Simulation summary

crystal	symmetry	system	functional	atomic volume [A^3/atom]
AgCuGa2O4	P-6m2	-2.4% biaxial strain in the (0001) plane	HSE06	11.1